Simulation summary

At the r²SCAN+SOC level, a neutral H interstitial in PtRu<sub>6</sub> in C2/m (35-atom supercell, Ru-rich conditions) (remark: doubtful: it includes the strain energy of another functional's geometry) shows a formation enthalpy of 0.20 eV.
At the HSE06 level, trigonal Fe<sub>3</sub>B<sub>7</sub>O<sub>13</sub>Cl boracite shows a calculated energy gap between occupied and unoccupied states of 3.987 eV and a highest spin moment of any atom of 3.548 μ_B.
At the r²SCAN level, Ni<sub>3</sub>Co<sub>3</sub>WTa in Amm2 shows a mean atomic volume of 11.6 A^3/atom.
At the r²SCAN level, CuMoZr<sub>2</sub>(110) in P4/mmm (d<sub>slab</sub> = 7.1 Å) shows an E<sub>surf</sub> of 1.95 J/m².